Within PBE, the neutral tin vacancy (6-fold site) in spinel tin nitride (#227) (N-rich limit, 28-atom supercell) is found to have a formation energy of 7.44 eV.